| compound | system | functional | remark | distance from the attacked C to the double bond's other C [Å] | distance from the attacked C to the molecule's N [Å] | distance from the molecule's N to the transferred H [Å] | distance from the double bond's other C to the transferred H [Å] |
|---|---|---|---|---|---|---|---|
| amorphous hydrogenated carbon (a-C:H) containing 36 at.% hydrogen (C96H54 model) | reaction C=C + NH3 → C(NH2)-CH of one molecule with one C=C bond, at one 1.36 Å bond picked for a low transition state, with the attacked C bonded to 3 C, and the double bond's other C to 3 C at angles of 117° and 124° to the bond, with the molecule beside it, before it reacts | r2SCAN+rVV10 | the glass is a bond-switching model | 1.35 | 2.72 | 1.02 | 2.96 |